## CO* elimination from Rh(acac)(CO)2* to Rh(acac)(CO)* on Rh(211) precovered by 7.9 O per nm², 1.78 nm² cell, acac: acetylacetonate
harmonic transition-state theory on RPBE//rev-vdW-DF2 results
remark: the surface itself rearranges; may be too fast, as any rise to the separated fragments isn't counted; the reactant is unbound in this method, so this means little
log10 of the forward rate coefficient in s⁻¹ at 200 °C: -9.7
log10 of the forward rate coefficient in s⁻¹ at 300 °C: -5.9
log10 of the forward rate coefficient in s⁻¹ at 400 °C: -3.3

## reaction Ru(acac)2(CO)2* → Ru(CH3C(O)CHC(CH2)O)(acac)(CO)2* + H* on Ru(10-15) precovered with 5.9 CO per nm², 1.69 nm² cell, acac: acetylacetonate
harmonic transition-state theory on optB88-vdW//rev-vdW-DF2 results
remark: the same calculation in rev-vdW-DF2 missed its lab check on clean surfaces' barriers; may be too fast, as any rise to the separated fragments isn't counted
log10 of the forward rate coefficient in s⁻¹ at 200 °C: 5.9
log10 of the forward rate coefficient in s⁻¹ at 300 °C: 7.0
log10 of the forward rate coefficient in s⁻¹ at 400 °C: 7.8

## bond-breaking step H2O* → OH* + H* on oxygen-precovered iridium (211), 9.1 O nm⁻², in-plane cell area 1.09 nm²
harmonic transition-state theory on optB88-vdW//rev-vdW-DF2 results
remark: the same calculation in rev-vdW-DF2 missed its lab check on clean surfaces' barriers; the layer has a lower arrangement that the search missed; the search may have missed a lower arrangement of the layer
log10 of the forward rate coefficient in s⁻¹ at 200 °C: -0.7
log10 of the forward rate coefficient in s⁻¹ at 300 °C: 1.6
log10 of the forward rate coefficient in s⁻¹ at 400 °C: 3.3
base-10 logarithm of the reaction probability per incident gas molecule at 300 °C, if not blocked by the layer: -6.2

## the reaction BH2I* → BHI* + H* on Mo(111)
harmonic transition-state theory on optB88-vdW//rev-vdW-DF2 results
remark: the same calculation in rev-vdW-DF2 missed its lab check on barriers; the path may rise further; only an estimate, as no saddle converged; a reactant or product has no intact minimum; further bonds break past the saddle
log10 of the forward rate coefficient in s⁻¹ at 200 °C: 12.2
log10 of the forward rate coefficient in s⁻¹ at 300 °C: 12.3
log10 of the forward rate coefficient in s⁻¹ at 400 °C: 12.3
log10 of the reactive sticking probability at 300 °C: 0.0